First-principles data

A (11-20) slab of zinc silicon nitride (ZnSiN2) (space group R3m) (7.6 Å film) was studied in LDA, where its IP equals 5.75 eV.